Calculated properties

[WC] tetragonal Co4Ga3Ge [P4/mmm, #123]: density of states within about 0.2 eV of the Fermi level = 0.552 states/eV per atom, spin polarisation near the Fermi level = 32.61 %, largest spin moment on one atom = 0.536 μB, magnetocrystalline anisotropy (positive for an easy axis) = -0.002 meV/atom, magnetocrystalline anisotropy per volume (positive for an easy axis) = -0.028 MJ/m³, orbital moment of the most magnetic element = 0.016 μB
[Stillinger-Weber (force field)] rhombohedral Cd2Zn3Se3Te2 [R3m, #160], external pressure of 1.5 GPa: volume = 26 Å³/atom
[r2SCAN meta-GGA] tetragonal V5IrSi2 [P-4m2, #115]: volume = 13 Å³/atom
[rev-vdW-DF2] SnGeSe2 [Pm], +0.75% uniaxial strain along [010]: volume = 26 Å³/atom
[optPBE-vdW] monoclinic ZrTi2V6 [C2/m, #12], external pressure of 5 GPa: density of states within about 0.2 eV of the Fermi level = 1.562 states/eV per atom
[DFT (PBEsol)] trigonal Nb3TiSi2Sn2 [P-3m1, #164], ordered P-3m1 structure with 20% unlike-atom pairs: longitudinal speed of sound in a polycrystal = 5.468 km/s, transverse speed of sound in a polycrystal = 2.856 km/s, elastic Debye temperature = 359.3 K
[HSE06 hybrid DFT] trigonal NaTlZn2P2 [P-3m1, #164]: volume = 22 Å³/atom
[EAM (force field)] tetragonal NiAl4 [I4/m, #87], -1.2% biaxial strain parallel to (001): volume = 14 Å³/atom
[sX-LDA] monoclinic Sr4PbSnS6 [C2/m, #12]: computed band gap = 2.1 eV
[PBEsol+DMFT] hexagonal Ti4C2AsSe [P-6m2, #187]: largest lasting moment of a d shell in the paramagnet = 0.084 μB, largest instantaneous moment of a d shell = 1.558 μB, mass enhancement of the quasiparticles = 1.114
[HSEsol] trigonal Ta3Co7MoAl [P3m1, #156]: computed band gap = 0.0 eV
[MACE-MPA-0 (machine-learned potential)] rhombohedral AgIn4 [R-3m, #166]: formation energy = 0.0 eV/atom
[r2SCAN meta-GGA] tetragonal Ta3TiCr2Pt2 [I4mm, #107]: density of states within about 0.2 eV of the Fermi level = 0.693 states/eV per atom
[DFT (PBEsol)] Hf2VTiO8 [C222]: density of states within about 0.4 eV of the Fermi level = 0.289 states/eV per atom, spin polarisation near the Fermi level = 90.38 %, largest spin moment on one atom = 0.919 μB
[DFT (PBEsol)] tetragonal MnMo7 [P4/mmm, #123], +1.6% biaxial strain parallel to (100): lattice constant c = 6.273 Å, density = 10.01 g/cm³, mean distance to the nearest neighbour = 2.667 Å, shortest distance from Mn to its first shell of neighbours = 2.663 Å, longest distance from Mn to its first shell of neighbours = 2.720 Å, strain normal to the (100) plane = -1.431 %
[DFT (PBEsol)] B2 PdCu [Pm-3m, #221]: density of states within about 0.2 eV of the Fermi level = 1.003 states/eV per atom, mean Fermi velocity = 3.056 10⁵ m/s, shear modulus (Hill average) = 53.20 GPa, Young's modulus (Hill average) = 145.6 GPa, elastic constant C11 = 208.2 GPa, elastic constant C12 = 172.2 GPa
[r2SCAN-L] orthorhombic LaNiO3 [Imma, #74]: density of states within about 0.2 eV of the Fermi level = 0.308 states/eV per atom
[SevenNet-l3i5 (machine-learned potential)] tetragonal Cu2CdGeTe4 [I-4, #82]: formation energy = -0.2 eV/atom
[WC] orthorhombic La2CdO4 [Cmce, #64]: mean electron effective mass = 0.44 m_e
[DFT-LDA] triclinic C6H8Cl6Cu2N4 [P-1, #2] (remark: not the ground state): net magnetic moment = 0.0 μB/atom
[DFT (PBEsol)] Pb4SSe2Te [R3m], R3m order with 10% unlike pairs: volume = 29 Å³/atom
[HSE06 hybrid DFT] MgYAg2 [P63/mmc]: density of states within about 0.2 eV of the Fermi level = 0.559 states/eV per atom
[N12] tetragonal CaY2Pt3 [P4/mmm, #123]: volume = 21 Å³/atom
[HSE06 hybrid DFT] rhombohedral Al2AsSb [R3m, #160]: computed smallest direct gap = 1.336 eV
[HSE06 hybrid DFT] orthorhombic W2Pd3Pt3 [C222, #21]: density of states within about 0.2 eV of the Fermi level = 0.473 states/eV per atom, shear modulus (Hill average) = 117.6 GPa, Young's modulus (Hill average) = 310.7 GPa, Poisson's ratio (Hill average) = 0.321, longitudinal speed of sound in a polycrystal = 5.000 km/s, transverse speed of sound in a polycrystal = 2.569 km/s
[MS-PBEl] tetragonal LaNiCuSi2 [P4/nmm, #129] (remark: doubtful: it includes the strain energy of another functional's geometry): formation energy = -0.7 eV/atom
[r2SCAN meta-GGA] monoclinic Ag2Cr2SnS6 [C2/c, #15]: formation energy = -0.7 eV/atom
[r2SCAN meta-GGA] trigonal Pb3SSe2 [P-3m1, #164], +0.75% biaxial strain parallel to (0001): lowest optical phonon at the zone centre (negative if imaginary) = 18.52 cm⁻¹
[DFT (PBEsol)] monoclinic K2CaHfSe4 [P2/m, #10]: formation energy = -1.5 eV/atom
[r2SCAN meta-GGA] orthorhombic MoP2 [Cmc21, #36], uniaxially strained by +1.5% along [100]: density of states within about 0.2 eV of the Fermi level = 0.170 states/eV per atom, energy relative to the unstrained cell = 2.750 meV/atom, uniaxial stress, positive in tension = 3.962 GPa
[DFT (PBEsol)] SnPb4Se5 [R-3m], -1.2% uniaxial strain along [1-100]: energy relative to the unstrained cell = 0.644 meV/atom, uniaxial stress, positive in tension = -0.606 GPa
[DFT (PBEsol)] orthorhombic TaCo6Ti5 [Cmmm, #65], external pressure of 10 GPa: longest distance from Ti to its first shell of neighbours = 2.556 Å, change in volume = -4.757 %